DFT results

Ta segregated at the Σ5 (210)[001] symmetric tilt grain boundary in bcc Mo (one solute atom per 0.89 nm²) was studied in RPBE (remark: only its sign in r2SCAN was checked against measurements), where its Δ(2γ_int) per solute atom in the Rice-Wang model, solute at its most stable site on either fracture surface (negative = embrittling) equals 0.12 eV.